Calculated properties

According to rev-vdW-DF2, monoclinic V2ReS6 in Cm has an average DOS within approximately ±0.2 eV of the Fermi level of 0.436 states/eV per atom. According to PET-OMat-S (machine-learned potential), orthorhombic Ta2MoGe2Si4 in C222 has a softest optical mode frequency at q = 0 (negative if unstable) of 114.3 cm^-1. According to PBEsol+DMFT, monoclinic MnCoLiAu6 in Cm has a largest long-lived d-shell local moment in the paramagnetic state of 3.915 μB and a largest equal-time local magnetic moment of any d shell of 3.995 μB. According to PET-OMAD-S (machine-learned potential), orthorhombic Cd2GeSe4 in Fmm2 has a total-energy difference E − E(ordered I-4) of 14.04 meV per atom.